{"formula": "CaCo₃Ga₂", "sg": "P6/mmm", "xc": "r2SCAN meta-GGA", "maximum integrated spin magnetization within an atomic sphere [μB]": 1.69}
{"formula": "Ba8Al", "sg": "I4/mmm", "xc": "r2SCAN meta-GGA", "maximum integrated spin magnetization within an atomic sphere [μB]": 0.12, "mean spin splitting ⟨ΔE_s⟩ of the filled bands (topmost 1 eV) [eV]": 0.044, "avg. spin splitting (CBM to CBM + 1 eV) [eV]": 0.043, "energy difference E_non-AM − E_AM between the most stable non-altermagnetic and altermagnetic orders [meV per magnetic atom]": -15}
{"formula": "Gd3MnAlS7", "sg": "P63", "xc": "r2SCAN meta-GGA", "maximum integrated spin magnetization within an atomic sphere [μB]": 6.98, "energy difference E_non-AM − E_AM between the most stable non-altermagnetic and altermagnetic orders [meV per magnetic atom]": -0.5}
{"formula": "MgMn₅Se₆", "sg": "C2/m", "xc": "r2SCAN meta-GGA", "maximum integrated spin magnetization within an atomic sphere [μB]": 4.39}
{"formula": "Mo₂Mn₃Ni", "sg": "P6₃/mmc", "xc": "r2SCAN meta-GGA", "maximum integrated spin magnetization within an atomic sphere [μB]": 2.99, "energy difference E_non-AM − E_AM between the most stable non-altermagnetic and altermagnetic orders [meV per magnetic atom]": -43}
{"formula": "Cu₂FeGa", "sg": "P4/mmm", "xc": "r2SCAN meta-GGA", "maximum integrated spin magnetization within an atomic sphere [μB]": 2.57}
{"formula": "TiCoCuIn", "sg": "F-43m", "xc": "r2SCAN meta-GGA", "maximum integrated spin magnetization within an atomic sphere [μB]": 1.56}
{"formula": "VPd₂Au", "sg": "Pmmm", "xc": "r2SCAN meta-GGA", "maximum integrated spin magnetization within an atomic sphere [μB]": 1.86}
{"formula": "FeTiSbO6", "sg": "P-31c", "xc": "r²SCAN+U", "maximum integrated spin magnetization within an atomic sphere [μB]": 4.10, "mean spin splitting ⟨ΔE_s⟩ of the filled bands (topmost 1 eV) [eV]": 0.033, "avg. spin splitting (CBM to CBM + 1 eV) [eV]": 0.010, "energy difference E_non-AM − E_AM between the most stable non-altermagnetic and altermagnetic orders [meV per magnetic atom]": 4.5}
{"formula": "RbAgSbCl₆", "sg": "P312", "xc": "r²SCAN+rVV10", "maximum integrated spin magnetization within an atomic sphere [μB]": 0.19}
{"formula": "MnGeTeO₆", "sg": "P3̄1c", "xc": "r²SCAN+U", "maximum integrated spin magnetization within an atomic sphere [μB]": 4.35, "mean spin splitting ⟨ΔE_s⟩ of the filled bands (topmost 1 eV) [eV]": 0.004, "avg. spin splitting (CBM to CBM + 1 eV) [eV]": 0.004, "energy difference E_non-AM − E_AM between the most stable non-altermagnetic and altermagnetic orders [meV per magnetic atom]": 0.7}
{"formula": "Y₂Fe₅Ni₃B₂", "sg": "P6mm", "xc": "r2SCAN meta-GGA", "maximum integrated spin magnetization within an atomic sphere [μB]": 2.93}